We ran HSE06-D3(BJ)//r2SCAN+rVV10 with a ωB97M-V cluster correction on the etch step (*O)3SiH + HF(g) + NH3(g) → (*O)2SiHF + *OH + NH3(g) (HF breaking the Si-O back bond, with NH3 as the proton's relay) on α-cristobalite SiO2(101) with 4.9 Si-H per nm² (1.63 nm² cell) (remark: not checked against measurements) and found that its E_coads (both molecules before reaction, negative when bound) is -0.85 eV, its ΔE (separated reactants → separated products) is 0.11 eV and its relative energy of the adsorbed product state (separated reactants = 0) is -0.46 eV.

We ran HSE on an O vacancy in amorphous InGaZnO4 (mean over 7 sites with 2 Ga + 1 Zn around the O site, Fermi level at the conduction band minimum, against ½O2) (remark: a learned potential made the glass; not checked against measurements; some of its traps are shallow in r2SCAN, and may ionise in a larger cell) and found that its E_f (q = 0) is 3.65 eV.

We ran ωB97M-V/SMD//B3LYP-D4 on Si-Ge bond breaking by OH⁻(aq) in SiGe modeled as a SiH(GeH₃)F-GeH₃ cluster (3 further explicit waters, etchant at 1 mol/L, associative path) (remark: this method missed its lab check; rough, as its top isn't a saddle; ωB97M-V's barriers for Ge and SiGe are far above those from measured etch rates) and found that its ΔE‡_elec(gas) contribution to ΔG‡ (25 °C) is -47.3 kJ/mol, its continuum solvation component of the Gibbs free energy barrier at 25 °C is 21.2 kJ/mol, its zero-point component ΔE_ZPE of the Gibbs activation energy at 25 °C is 9.7 kJ/mol, its thermal enthalpy term in the activation free energy at 25 °C is -0.4 kJ/mol and its entropy correction (-TΔS) to the Gibbs activation energy at 25 °C is 53.7 kJ/mol.

When CH₂NC on the Si-terminated (110) surface of Mo₅Si₃ is calculated with optB88-vdW//rev-vdW-DF2 (remark: the same calculation in rev-vdW-DF2 missed its lab check), the formation energy relative to CH₄(g), NH₃(g) and H₂(g) is 2.91 eV.

We ran r2SCAN on r2SCAN+rVV10 geometries on the reaction Si-O + HF → Si-F + H-O of one molecule with one Si-O bond in amorphous phase of MgSiO₃ (at one 1.59 Å bond picked for a low transition state, with the attacked Si bonded to 4 O, and the leaving O to 1 Si and 2 Mg at angles of 90° and 135° to the bond) (remark: barely checked against measurements; a learned potential made the glass; other bonds change too; probably about 0.2 eV too low, to judge by coupled cluster on molecules; the search is unsure in glasses with a metal; the highest of 2 saddles; includes the molecule's move from another atom, where it may react more easily; the attacked bond doesn't fully break) and found that its energy barrier relative to the most stable pre-reaction complex at the bond is 0.79 eV.

We ran PBE0-D3(BJ)/SMD//B3LYP-D4 with no outer waters on the solution-phase reaction HF + [HfF(OH)₅]²⁻ → H₂O + [HfF₂(OH)₄]²⁻ (solvent: water) (remark: not checked against measurements, and ωB97M-V/SMD's mean absolute error on binding constants is 8.1 log units) and found that its log Keq at 25 °C is 13.5.

When an inhibitor layer of aniline (bound by aniline → aniline*) on F-terminated amorphous Al₂O₃ (7.2 F nm⁻²) (1.11 nm² cell) is calculated with r2SCAN+rVV10 (remark: this method missed its lab check on layers' densities and losses; one more molecule would fit; one patch of a glass that a learned potential made; the slab has a lower form), the reaction energy per newly adsorbed molecule as the surface density rises from 0 to 0.9 molecules/nm² is -2.00 eV and the reaction energy per newly adsorbed molecule as the surface density rises from 0.9 to 1.8 molecules/nm² is -1.22 eV.

When the reaction Al* + 3 F* + Ga(NMe2)3(g) → Al vacancy + AlF2(NMe2)(g) + GaF(NMe2)2(g) at a top Al atom (originally bonded to 5 F) on α-AlF₃(011̄2), 5c site (1.92 nm² cell) is calculated with HSE06-D3(BJ)//r2SCAN+rVV10 (remark: r2SCAN+rVV10 missed its lab check on which materials etch), the net reaction energy per atom removed is 5.38 eV.

When the first intermediate in the aqueous oxidation of the Si-Si bond of SiH2(OH)-Si(SiH3)(GeH3)2 (a cluster model of SiGe) by H2O2 (3 further explicit waters, etchant at 1 mol/L, multistep oxidation; at this point: adduct) is calculated with ωB97M-V/SMD//B3LYP-D4, the Si(central)–Si(leaving) Wiberg index is 0.85, the IAO charge on the central Si atom is 0.92 e and the IAO-derived partial atomic charge on the Si being displaced is -0.16 e.

We ran ωB97X-D3(BJ) on the gas-phase oxidative addition Ir(acac)(cod) + H2O → IrH(acac)(cod)(OH) (acac: acetylacetonate, cod: 1,5-cyclooctadiene) and found that its interatomic distance of the former O–H bond in the product is 2.44 angstrom, its Mayer bond order between the formerly bonded O and H atoms in the product is 0.00, its d(Ir–O) of the new bond in the product is 2.00 angstrom, its MBO(Ir–O) for the new bond in the product is 0.90, its d(Ir–H) of the new bond in the product is 1.55 angstrom and its MBO(Ir–H) for the new bond in the product is 0.87.

We ran CCSD(T)//ωB97X-D3(BJ) on the gas-phase dissociative ionization e⁻ + AlH(tBu) → Al(tBu) + H⁺ + 2 e⁻ (remark: not checked against measurements) and found that its thermodynamic threshold (T = 0 K) is 15.56 eV.

When Y-substituted wurtzite GaN (33.3% cation-site substitution) ((0001) film at +1% biaxial strain, one quasi-random Ga32Y16N48 cell) is calculated with r2SCAN+rVV10, the mean BEC of Ga perpendicular to c is 2.73 e, the mean Z*∥(Ga), parallel to c is 2.78 e, the mean BEC of Y perpendicular to c is 3.17 e, the mean Z*∥(Y), parallel to c is 3.48 e, the mean BEC of N perpendicular to c is -2.88 e and the mean Z*∥(N), parallel to c is -3.01 e.

When Si(100) 2×1 with both atoms of every dimer bearing one H, after 2.5 HCl per nm² have adsorbed (1.18 nm² cell) is calculated with r2SCAN+rVV10 (remark: a rebuilt layer, which a real surface needn't reach), the mean Bader charge before the modification, lifted surface Si bonded to 2 Cl of the added atoms is 0.68 e.

We ran PBE0-D3(BJ) on the gas-phase reaction Rh(MeCp)(chd) → Rh(MeCp) + chd (chd: 1,3-cyclohexadiene) (remark: not checked against measurements) and found that its bond dissociation energy at 298 K (as an enthalpy) is 332.0 kJ/mol and its ΔS(298 K, 1 bar) for the reaction is 212 J/(mol K).

We ran r2SCAN+rVV10 on isolated Ta atom on free-standing monolayer 1H-MoS₂ with one ring bounded by three vacant S columns (at the transition state for passing through) and found that its sheet deformation energy is 2.80 eV.

When the gas-phase dissociation RhCp(NMe3) → RhCp + NMe3 is calculated with PBE0-D3(BJ)//ωB97X-D3(BJ) (remark: not checked against measurements), the BDE at 0 K is 1.12 eV.

We ran r2SCAN+rVV10 on a surface O atom (bonded to H and Hf, and to Hf of the adsorbate; 0.1 Å above the adsorbate-free surface's top heavy atom) beside intact adsorbed HfF4 on (1̄11)-oriented monoclinic HfO₂ after surface hydroxylation (2.3 × 10¹⁴ terminal and 2.3 × 10¹⁴ bridging OH groups/cm²) (coverage 0.76 per nm²) and found that its bonded O–H distance is 0.96 angstrom, its bonded O–Hf distance is 2.09 angstrom and its O(surface)-Hf(adsorbate) bond distance is 2.19 angstrom.

We ran transition-state theory with Eckart tunneling on PBE0-D3(BJ)//ωB97X-D3(BJ) on the oxidative addition reaction W(CO)₅ + CH₃OH → WH(CH₃O)(CO)₅ in the gas phase (remark: the same calculation in ωB97M-V missed its lab check on rates; may be far slower at low pressure) and found that its log₁₀[k∞(100 °C)/(cm³ molec⁻¹ s⁻¹)] is -24.7, its log₁₀[k∞(200 °C)/(cm³ molec⁻¹ s⁻¹)] is -22.4, its log₁₀[k∞(300 °C)/(cm³ molec⁻¹ s⁻¹)] is -20.9 and its log₁₀[k∞(400 °C)/(cm³ molec⁻¹ s⁻¹)] is -19.8.

When In migration by the vacancy mechanism in CuAl2 [I4/mcm] (on Al's site, paired with a vacancy of Al, rich limits set by the pure elements or spontaneous vacancies, ignoring other compounds) is calculated with optB86b-vdW on r2SCAN geometries (remark: the same calculation in r2SCAN missed its lab check; diffusion in real samples may be far faster), the diffusion activation energy at the equilibrium vacancy concentration under Cu-rich conditions is 1.60 eV and the diffusion activation energy at the equilibrium vacancy concentration under Al-rich conditions is 1.84 eV.

We ran RPBE//rev-vdW-DF2 on WOCl₃ adspecies on the Si termination of tetragonal WSi₂(112) (remark: the same calculation in rev-vdW-DF2 missed its lab check; the surface itself rearranges; some starts fell apart, so it may be short-lived) and found that its adsorbate binding energy (negative = attractive) is -1.39 eV and its E_form using solid W and HCl, H₂O and H₂ gases as references is -1.80 eV.

We ran GGA-PBEsol on molybdenum on the silicon site (MoSi) in 3C-carborundum [F4̄3m, no. 216] (charge +2) (remark: from a small supercell, whose images affect the defect strongly) and found that its onsite force constant Φii of the molybdenum atom along any direction is 32.8 eV/Å².

When OH⁻ formation from B₂(OH)₄ by gas-phase DEA with loss of neutral HOBB(OH)₂ (parent molecule: tetrahydroxydiboron) is calculated with r2SCAN-D4//ωB97X-D3(BJ) (remark: not checked against measurements), the thermodynamic threshold (T = 0 K) is 4.45 eV.

When polar Pca2₁ ZrO₂ with cation-site fractions of 6.25% Al and 6.25% Ta ((001) film at -2% biaxial strain, one quasi-random Zr28Al2Ta2O64 cell, single domain, axis 1 the long one and 3 along the polarization as counted from fluorite) is calculated with r2SCAN+rVV10 (remark: not checked against measurements), the C44 is 88 GPa, the C55 is 91 GPa and the C66 is 119 GPa.

We ran HSE on carbon on the nitrogen site (CN) in aluminium nitride (charge +1, spin 1, about C1 symmetry, nucleus: N with 4 Al at 1.87 to 1.91 Å, 3.09 Å from the atom with the most spin, mean of 3 alike) and found that its PAW-sphere p spin population of the atom is 0.048 electrons.

When the transition state of the gas-phase reaction Hf(CH3O)3Cp + cyclo[OSiH2OSiH2] → Hf(OSiH2OSiH2OCH3)(CH3O)2Cp (singlet path, step 2 of 2; second reactant: a molecular model of a siloxane ring of two Si; surface modeled: silica) is calculated with ωB97X-D3(BJ), the silicon–oxygen distance for the bond that the reaction forms is 1.81 angstrom and the Mayer bond order of the Si–O bond formed in the reaction is 0.68.

When an antiparallel ZrSe₂ homobilayer with the stacking sequence AbC AcB (at +2% biaxial strain, sites lettered from the bottom, anions in capitals) is calculated with rev-vdW-DF2 (remark: not checked against measurements), the electrostatic potential jump from the vacuum below to the vacuum above is 70.1 mV, the in-plane rigid-layer mode frequency is 13.5 cm-1, the rigid-layer breathing mode frequency is 31.8 cm-1 and the change in average atomic-site electrostatic potential from the bottom layer to the top layer is 59.2 mV.

When the Σ33 (441)[1-10] symmetric tilt grain boundary in bcc Ta is calculated with r2SCAN + Landauer transport (remark: this method missed its lab check; may depend on the cell's size), the area-normalized resistance is 0.775 fΩ m², the 1 − T̄ (T̄ = mean electron transmission probability) is 57.0 % and the Landauer–Büttiker conductance per unit area is 0.7363 ×10¹⁵ S/m².

When the bond scission of adsorbed CH₃CH(CH₃)C(CH₃)CH₃ that gives CH₃C(CH₃)C(CH₃)CH₃* and H* on ruthenium (101̄5) is calculated with optB88-vdW//rev-vdW-DF2 (remark: the same calculation in rev-vdW-DF2 missed its lab check), the energy barrier for the surface reaction from the adsorbed initial state is 0.06 eV.

When a Zn atom (neighbours O at 1.91, 1.96 and 1.99 Å; H at 1.69 Å; nearest metal Zn at 2.87 Å; 1.69 Å from the defect) at interstitial H (charge -1; as H on metal; nearest metals Zn at 1.7 Å, Zn at 1.7 Å, Zn at 2.7 Å, In at 2.9 Å and Zn at 3.0 Å) in amorphous mixed oxide of indium, gallium and zinc in the atomic proportions 1:1:2 is calculated with r²SCAN (remark: such values missed their lab check; a learned potential made the glass; usually not the lowest form at this charge), the ⁶⁷Zn quadrupolar coupling constant C_Q is -16.9 MHz and the η (EFG) is 0.52.

We ran PBEsol + Boltzmann transport with a constant relaxation time on Y5Al3C4 [P4/mbm] (r2SCAN structure) (remark: the same calculation in r2SCAN missed its lab check on Hall coefficients for a constant mean free path) and found that its ordinary low-field Hall coefficient RH for B ∥ a at 295 K (negative for electrons) is -2.68 ×10⁻¹⁰ m³/C, its RH (ordinary, B → 0, B ∥ c, T = 295 K, negative if electron-like) is -10.7 ×10⁻¹⁰ m³/C and its 295 K ordinary Hall coeff. (low field, avg. over directions, − for electrons, + for holes) is -5.37 ×10⁻¹⁰ m³/C.

When the reaction cyclo[CH(SiCl2)CHCHCHCH]* → cyclo[CH(SiCl)CHCHCHCH]* + Cl* on Si-terminated TiSi(210) (axes b < c < a) is calculated with harmonic transition-state theory on RPBE//rev-vdW-DF2, the log10 of the forward rate constant in s⁻¹ at 200 °C is 12.1, the log10 of the forward rate constant in s⁻¹ at 300 °C is 12.2, the log10 of the forward rate constant in s⁻¹ at 400 °C is 12.3 and the log10(k_rev/s⁻¹) at 300 °C, per site at unit coverages is 10.3.

We ran rev-vdW-DF2 on the H-loss step CH₃CC* → CH₂CC* + H* on the ScSi(010) slab (Sc/Si-terminated, bulk cell edges c < a < b) and found that its r(C···H) of the scissile bond in the transition structure is 1.80 angstrom, its magnitude of the imaginary vibrational wavenumber at the saddle point, slab kept rigid is 780 cm-1, its Bader charge on the adsorbate in the transition state (net) is -2.43 e and its zero-point energy correction to the forward activation energy is -0.15 eV.